First-principles data

formula	case	method	mean Born effective charge of Zr [e]	mean Born effective charge of O [e]
noncentrosymmetric orthorhombic Pca2₁ polymorph of ZrO<sub>2</sub>	(101) thin film under -1% biaxial strain	r²SCAN+rVV10	5.38	-2.69